{"compound": "BaSiS₃", "space_group": "C2/m", "method": "PBEsol+D3(BJ)", "remark": "doubtful: it includes the strain energy of another functional's geometry", "ΔE_f [eV per atom]": -1.49}
{"compound": "Ti₂Co₃Ni₂Al₃", "space_group": "P4mm", "system": "fixed Ti₂Ru₃Ni₂Al₃ cell", "method": "MN15-L", "remark": "doubtful", "DOS within ~0.2 eV of E_F [states/eV per atom]": 0.483, "spin polarization near E_F [%]": 19.74, "largest single-site spin moment (m_max) [μ_B]": 1.878}